Computed values

DD-RSH-CAM predicts that Zn2SiS4 (space group I-4, tetragonal) has a calculated band gap by DD-RSH-CAM of 4.45 eV.